Calculated properties

SrFeO4 (P21/c) by DFT-r2SCAN → formation energy -1.86 eV per atom
PbTiSnO6 (Pca21) by DFT-HSE06 → calculated energy band gap 2.59 eV
Sc5GeTa18S36 (P312) by r2SCAN+rVV10 → elongation of the equilibrium crystal shape 1, flatness of the Wulff construction 5.13, dominant facet family's share of the equilibrium crystal shape (ECS) area 73 %, ⟨γ⟩_Wulff 0.65 J m⁻², energy of formation for a particle 5 nanometres in size -1.339 eV per atom, equilibrium crystal shape (ECS) sphericity Ψ 0.61
Gd7Cu16MnO32 (P2) by r2SCAN+U (remark: the magnetic order is undecided) → max. atomic moment 6.90 μB, saturation magnetization 0.09 T, energy advantage of parallel spin alignment over the best alternative arrangement -7 meV per magnetic atom
Ba4In7AlTe16 (Pm) by r2SCAN+rVV10 → magnetic moment 0.00 Bohr magnetons per atom
ErW7Ir2 (P4/mmm) by DFT-r2SCAN → formation energy -0.13 eV per atom
Ga6As4O15 (P63mc) by DFT-r2SCAN → average volume per atom 13.0 Å3/atom
CsRbSn2I4Br2 (Pmc21) by r2SCAN+rVV10 → calculated E_g (direct) 1.00 eV
SrHf2ZrN4(001) slab (P2/m) by DFT-r2SCAN → vacuum work function 3.27 eV
Zr4W5Mo3 (R-3m), (01-12) surface by DFT-r2SCAN → surface energy per unit area 3.07 J m⁻²
CsNaSiAs2 (Fddd) by the study of doping limits (r2SCAN, against HSE06's band edges) → p-type dopability limit above the valence band edge -0.12 eV, E_C − E_F at the n-type doping limit 0.47 eV
Pt12CuAu5 (P31m) by DFT-r2SCAN → average volume per atom 15.7 Å3/atom